DFT results

Calculations on a monoclinic Ag$_2$CdSiTeS$_3$(111) slab (space group Cm) with r²SCAN+rVV10 (remark: a learned potential puts a cut that couldn't be used 0.06 J/m² lower) yield a semilocal electron affinity of 4.49 eV and a semilocal ionisation energy of 5.43 eV.
Calculations on triclinic Ba$_7$Zn$_8$Hf(CO$_3$)$_8$F$_{16}$ (space group P1) with DFT-r2SCAN yield a formation energy of -2.49 eV/atom.
With DFT-r2SCAN, we obtain for orthorhombic ScInN$_2$ (space group Pna2$_1$) a net magnetic moment of 0.00 μB/atom.
Calculations on rhombohedral Nb$_4$Re (space group R-3m) with DFT-r2SCAN yield a volume of 17.2 Å³/atom.
Calculations on a Cu dopant on a Ga site (Cu$_{Ga}$) in monoclinic GaAl$_3$N$_4$ (space group Pm) with the study of a defect (r²SCAN, against HSE06's band edges) yield a defect's formation energy in mid-gap, under the growth that favours it of 3.62 eV.
With r²SCAN+D4, we obtain for rhombohedral Al$_2$S$_3$ (space group R-3m) an exfoliation energy of 14.8 meV/Å² and an exfoliation energy without the dispersion term of 2.46 meV/Å².
With r²SCAN+rVV10, we obtain for alpha-AgSO$_4$ (space group C2/c) a shear modulus of 24 GPa and a Young's modulus of 61 GPa.
Calculations on cubic ZrOsAs (space group F-43m) with DFT-r2SCAN yield a net magnetic moment of 0.00 μB/atom.